Computed values

| compound | system | functional | adsorption-induced deformation energy of the surface [eV] | deformation energy of the adsorbate [eV] | interaction energy of the strained adsorbate and surface in the distortion/interaction analysis [eV] | nonlocal dispersion contribution to the adsorption energy [eV] |
|---|---|---|---|---|---|---|
| pyridine adsorbed on 4H-SiC(0001), with one H on each top Si atom | coverage 1.02 × 10¹⁴ cm⁻², molecular state | r2SCAN+rVV10 | 0.00 | 0.00 | -0.34 | -0.26 |